Computed values

formula & symmetry & system & method & remark & result \\
\hline
α-quartz silica & - & H–S complex (H_i–S_O), net spin moment: 1 μB for charge +2, 0 μB for charge +1, metastable defect configuration for charge +1 & HISS & the same atoms are lower as another defect; the pair isn't bound at some charges; this method missed its lab check & transition level above valence band (+2/+1) 0.90 eV; transition level below conduction band (+2/+1) 8.08 eV \\
tetragonal germanium dioxide & - & substitutional Cd impurity at the Ge site, total spin moment of 2 μB in the 0 charge state and 1 μB in the -1 charge state & DD-r2SCAN & - & mass-weighted displacement ΔQ between the charge states (0/-1) 0.92 amu^½ Å; largest displacement of an atom between the charge states (0/-1) 0.07 Å \\
an extra Rh atom in amorphous Sc2O3 & - & charge 0, mean over cells' lowest sites & r2SCAN+rVV10 on r2SCAN geometries & not checked against measurements; a learned potential made the glass; the glass settled further in some cells & solution energy (against bulk Rh) 2.38 eV; solution energy (against a free Rh atom) -3.41 eV \\
diamond (carbon) & - & Si–Mg complex (Si_C–Mg_C), ground-state structure at each charge state q & r2SCAN & - & relaxation volume (charge -1, Fermi level at the valence band top) 17.0 Å³; relaxation volume (charge -1, Fermi level at the conduction band bottom) 16.2 Å³; slope of the formation energy with tensile biaxial strain in the (001) plane (charge -1, Fermi level at the valence band top, minimum over orientations) -882 meV/%; slope of the formation energy with tensile biaxial strain in the (001) plane (charge -1, Fermi level at the valence band top, maximum over orientations) -793 meV/%; slope of the formation energy with tensile strain under uniaxial stress along [110] (charge -1, Fermi level at the valence band top, minimum over orientations) -499 meV/%; slope of the formation energy with tensile strain under uniaxial stress along [110] (charge -1, Fermi level at the valence band top, maximum over orientations) -284 meV/% \\
initially clean Cu(110) surface with S at a coverage of 1.4 × 10¹⁴ cm⁻² & - & recoil ejection of S from the surface, outermost S atom with 5 S-Cu bonds to the surface, 5.627 eV recoil along the outward surface normal, 0.72 nm² cell, 0 K, single trajectory & r2SCAN molecular dynamics & - & greatest force pulling the S back 3.10 eV/Å; rise of the S at the greatest force 1.14 Å; angle of its flight from the normal (as the S comes clear) 0 degrees; kinetic energy of its lateral motion (as the S comes clear) 0.00 eV; kinetic energy of the slab (as the S comes clear) 0.18 eV; largest displacement in the slab (as the S comes clear) 0.21 Å \\
a-Si3N4 with F and NH (rearranged structure) & - & one impact of a neutral 25 eV H atom, polar angle 0°, aim 0.1 Å from highest Si, trajectory clearing F at 0.6 Å above the top by 0.69 Å and Si at 0.8 Å below the top by 0.10 Å, T_slab = 0 K & r2SCAN molecular dynamics & one trajectory, not a mean; a learned potential made the glass & greatest recoil energy of any of the slab's N atoms 0.58 eV; greatest recoil energy of any of the slab's F atoms 0.66 eV; greatest recoil energy of any of the slab's H atoms 0.11 eV \\
EtOH adsorbed on bare α-Al2O3(1-102) & - & coverage 0.82 per nm², intact & rev-vdW-DF2//r2SCAN+rVV10 & - & adsorption energy (negative if bound) -1.76 eV \\
Zr-O bond breaking by F⁻(aq) in ZrO2 modeled as a Zr(OH)2F-OZr(OH)3 cluster & - & 3 extra explicit H2O, [etchant] = 1 M, incoming ligand coordinates to the metal first & r2SCAN-D4/SMD//B3LYP-D4 & this method missed its lab check; includes the metal's uptake of water; the metal may hold too few waters; forms with a further bridge, which can be much lower, were left out & Gibbs energy of the reactant complex relative to the separated reactants (25 °C) -51.9 kJ/mol; Gibbs energy of the first transition state relative to the separated reactants (Zr-F forms, 25 °C) -44.8 kJ/mol \\
an O vacancy near the interface of amorphous SiO2 on β-Ga2O3(010) & - & 3.7 Å into the β-Ga2O3 from interface 1, at a site bonded to 3 Ga & HSE06 & one site in one model; this method missed its lab check & isotropic Ga-69 hyperfine coupling of the atom with the most spin (charge state +1) 2483.2 MHz \\
subsurface interstitial F under the Rh(100) surface & - & the most weakly bound atom of an adsorbed layer of 10.4 F atoms/nm² (6 per cell), with the others left on the surface, most stable site up to 2.15 Å deep & r2SCAN+rVV10 on rescaled rev-vdW-DF2 geometries & the same calculation in rev-vdW-DF2 missed its lab check on pure metals; metastable, as a structure with another adatom moved lies lower & energy relative to F on the surface 2.53 eV \\
one Cr atom on free-standing monolayer 1H-MoS2 with one S vacancy in the upper face, at 2% biaxial tension & - & - & r2SCAN+rVV10 & this method missed its lab check & binding energy (at its deepest site, against the free atom, positive if bound) 3.07 eV; energy relative to bulk Cr (at its deepest site) 0.68 eV; energy relative to an adatom on the pristine sheet (at its deepest site) -1.56 eV \\
amorphous Ga-Zn oxide (Ga:Zn = 1:1) & - & O atom (bonded to 2 Ga and 1 Zn; 3.33 Å from the defect) at an O vacancy holding two H (charge +2; as one H on metal and a hydroxyl; the missing O was bonded to 2 Ga and 1 Zn; nearest metals Ga at 1.5 Å, Zn at 2.4 Å, Ga at 2.5 Å, Zn at 3.1 Å and Zn at 3.3 Å) & LAK on r2SCAN geometries & such values missed their lab check; a learned potential made the glass & quadrupole coupling C_Q of ¹⁷O -4.00 MHz \\
fluorinated wurtzite ZnO(10-10), with 11.9 F per nm² & - & F atom (in ClF; bonded to Cl) of reacted ClF3 (split into ClF2 (on O and Zn) and F (on Zn)), coverage 0.75 per nm² & r2SCAN on r2SCAN+rVV10 geometries & the surface is metastable, as it has a lower form; other products may be lower; less sure, as electrons probably drifted into a level that the hole pulls down & Bader charge of F (with the core hole, counting its charge) 0.10 e; adsorbate's gain of Bader electrons with the core hole (which overstates the charge transfer) 0.46 \\
one N atom on suspended monolayer graphene with a mono-H-terminated V6 vacancy (6 terminated rim atoms) & - & - & r2SCAN+rVV10 & barely checked against measurements; a lower state that displaces an atom of the sheet isn't counted & binding energy (at its deepest site, against the free atom, positive if bound) 1.37 eV; energy relative to ½ N2 (at its deepest site) 3.40 eV; energy relative to an adatom on the pristine sheet (at its deepest site) -0.92 eV \\
rhombohedral LaAlO3 & R-3c & Sr on La's site, charge -1, atom: Al with 6 O at 1.89 to 1.92 Å, 3.3 Å from the defect & HSE06 ΔSCF on r2SCAN geometries & such values missed their lab check, which had only other elements & core-level Al 2p binding-energy shift (relative to the perfect crystal) -0.10 eV \\
HfO2/SiO2 on Si0.75Ge0.25(001) strained to Si & - & Si atom (bonded to 3 O at 1.59 to 1.90 Å and 1 Si at 2.35 Å; bonded to the added O; at the Si0.75Ge0.25/SiO2 interface at the channel's upper face) at a Si dangling bond (backed by one Ge, one O and one Si) with added O (charge +1; 0.2 Å into the Si0.75Ge0.25 from the Si0.75Ge0.25/SiO2 interface at the channel's upper face) in a stack & PBEsol ΔSCF on HSE06 geometries & atoms' shifts narrowly missed their lab check; one small model of the interface; the alloy is an ordered stand-in; the defect has rebonded away from its first site; the frozen core made Si's shifts 12% too large in test molecules & core-level Si 2p binding-energy shift (relative to the mean line inside the Si0.75Ge0.25 without the defect) 2.58 eV; initial-state part of the Si 2p shift (relative to the mean line inside the Si0.75Ge0.25 without the defect) 1.83 eV; final-state (screening) part of the Si 2p shift (relative to the mean line inside the Si0.75Ge0.25 without the defect) 0.75 eV \\
transition state for protolytic elimination of HF from RhF6 + HN(CH3)2 to form Rh(N(CH3)2)F5 in the gas phase & - & quartet spin surface & ωB97X-D3(BJ) & - & magnitude of the imaginary frequency 197 cm-1; total Hirshfeld charge on the first reactant's atoms -0.36 e; net spin population on the first reactant's atoms 2.06 \\
germanium vacancy (V_Ge) in the vicinity of the Ge(001)-Al2O3 interface & - & interface 1: upper (001) face of Ge next to Al2O3, distance into Ge: 7.6 Å, site coordination: 4 Ge & TASK & one site in one model; one charge is only metastable; includes a wider rearrangement of the stack; a nearby site is lower; a lower state of another sort isn't counted; not converged with the cell's size; the same calculation in HSE06 missed its lab check & transition level above valence band of Ge (-3/-4) 0.91 eV \\
Si dangling bond (backed by three C) with As in place of the Si near the interface of nitrided SiO2 on the polar faces of 4H-SiC & - & 0.7 Å inside 4H-SiC at interface 1 with nitrided SiO2 (Si face, (0001)) & r2SCAN & one site in one model; shallow levels aren't counted & stable charge across the gap of 4H-SiC 0.00 e \\
rhenium & No. 194 & unsupported (10-10) film with a thickness of 0.48 nm, made, 4 atomic layers thick, Re termination on both sides, each cut 0.80 Å above the adjacent plane, at 300 K, current ∥ [1-210], atomic-sphere projection & r2SCAN & - & share of the ballistic conductance (layer 1 from the top) 30.1 %; share of the ballistic conductance (layer 2 from the top) 19.9 % \\
adsorbate-free monoclinic ZrO2(-111) surface & - & ordered monolayer of the thiol C7H8S (R-SH → RS* + H*, R = benzyl, H* on a surface anion) & r2SCAN+rVV10 on rev-vdW-DF2 geometries & this kind of calculation missed its lab check; at one density or more, protons moved, so the layer isn't quite the equation's product & packing density with the lowest energy per molecule (out of 2.25 and 4.51) 2.25 molecules/nm² \\
stepped Mo(321) with one top-plane Mo atom replaced by H & - & including vacancy formation, with H sitting at the side of the vacancy & RPBE on rescaled rev-vdW-DF2 geometries & the same calculation in rev-vdW-DF2 missed its lab check on pure metals & substitution energy (H taken from gaseous ½ H2, Mo returned to solid Mo) -0.23 eV; segregation energy (from the like site 4.0 Å deep, negative if this site is favored) -2.76 eV \\
InP(110) slab with 8.2 HCl per nm² adsorbed on its originally bare surface & - & 1.47 nm² slab cell & r2SCAN+rVV10 & a rebuilt layer, which a real surface needn't reach & number of broken back bonds in the cell 11 \\
interstitial Pb in a-SiN:H with 20 at.% H & - & charge state +4, averaged over the lowest-energy site in each cell & r2SCAN & the glass is a bond-switching model; the guest binds to a flaw of the glass in some cells & Bader charge of Pb 1.30 e; net spin moment 0.0 μB \\
amorphous InGaZnO_x (In/Ga/Zn molar ratio 5/1/6) & - & O atom (bonded to 1 In, 1 Ga and 1 Zn; 1.85 Å from the defect) at interstitial H (charge +1; as a hydroxyl; nearest metals Ga at 2.6 Å, In at 2.7 Å, In at 2.8 Å, In at 2.9 Å and Zn at 3.3 Å) & LAK on r2SCAN geometries & such values missed their lab check; a learned potential made the glass & quadrupole coupling C_Q of ¹⁷O 3.11 MHz \\
(La, Na) co-doped BaTiO3 perovskite (1 La and 1 Na on Ba sites per 8 f.u.) & - & lowest-energy configuration found, zero stress, space group Cm, pseudocubic axes with a ≤ b ≤ c & r2SCAN+rVV10 & not checked against measurements; the cell is polar, so this may be a frozen ferroelectric's response; includes local shifts around the defects & ionic polarization from formal charges 21.6 μC/cm² \\
bare monoclinic HfO2(001) & - & surface Hf atom (bonded to 5 O, and to C of the adsorbate; 0.7 Å below the adsorbate-free surface's top heavy atom) beside intact adsorbed InMe3, coverage 0.95 per nm² & r2SCAN+rVV10 & the surface is metastable, as it has a lower form & shortest bond length Hf-O 2.01 Å; longest bond length Hf-O 2.58 Å; bond length Hf-C (to the adsorbate) 2.38 Å \\
Si–N bond cleavage in Si(CH2SiH3)(OH)2-NHSiH3 (a cluster model of SiCN) by H2PO4⁻ in aqueous solution & - & explicit solvation by 3 further H2O, 1 mol dm⁻³ etchant, by an associative mechanism & PBE0-D3(BJ)/SMD//B3LYP-D4 & this method missed its lab check; ωB97M-V's Si-N barriers are far below those from measured etch rates & Gibbs energy barrier at 25 °C (largest rise from the reactants or any minimum reached first) 58.5 kJ/mol; log10 of the Eyring rate per bond in s⁻¹ (25 °C, 1 mol/L of etchant) 2.5 \\
H interstitial in amorphous In-Si-O (In:Si = 5:1) & - & number of atoms: 155, sample index: 1 & HSE06 & a learned potential made the glass; the activation energy is too high, to judge by measurements on In-Ga-Zn oxides & long-range migration barrier from the deepest site (charge +1) 1.17 eV \\
zincblende ZnS(110) surface with one H2S adsorbed per surface Zn atom and 1/3 of the molecules dissociated to SH + H & - & band of the free S-H stretch of hydrogen-bonded SH2 bonded to Zn (one mode per cell) at the reacting site before the step S-H* + HfCl4 → S-HfCl3* + HCl, 1.2 nm² per periodic cell & PBEsol & not checked against measurements; rough, from few k-points & infrared intensity (per cell, summed over both in-plane directions) 17 km/mol \\
Hf0.5Zr0.5O2 (polar orthorhombic, Pca2_1) co-doped with La on 6.25% and Gd on 6.25% of cation sites, with charge-compensating vacancies on 3.12% of the O sublattice & - & zero stress, one Hf14Zr14La2Gd2O62 special quasirandom structure (SQS) & r2SCAN & not checked against measurements & Hill bulk modulus 194 GPa; Hill shear modulus 86 GPa \\
ruthenium monosilicide & No. 221 & vacancy-mediated Sn diffusion, substitutional on the Si site, paired with V_Si & r2SCAN & not checked against measurements & solute-vacancy binding energy (positive if they attract) 0.34 eV \\